{"formula": "GdCoSi3", "sg": "I4mm", "xc": "r2SCAN", "magnetization M [μB per atom]": 0.00}
{"formula": "Ca-Ni-Zn compound CaNi₂Zn₃", "sg": "No. 191", "xc": "r2SCAN", "magnetization M [μB per atom]": 0.00}
{"formula": "EuB₄O₆F₂", "sg": "No. 147", "xc": "r2SCAN", "remark": "the magnetic order is undecided", "magnetization M [μB per atom]": 0.54}
{"formula": "KTi₂F₇ (potassium titanium fluoride)", "sg": "No. 10", "xc": "r2SCAN+U", "magnetization M [μB per atom]": 0.00}
{"formula": "alpha-NaS", "sg": "P-62m", "xc": "HSE06", "magnetization M [μB per atom]": 0.00}
{"formula": "LaMnGa", "sg": "Amm2", "xc": "r2SCAN", "magnetization M [μB per atom]": 0.34}
{"formula": "AgPS₃", "sg": "No. 12", "xc": "PBE", "magnetization M [μB per atom]": 0.00}
{"formula": "Ti2Cu3", "sg": "P4/nmm", "xc": "PBE", "magnetization M [μB per atom]": 0.00}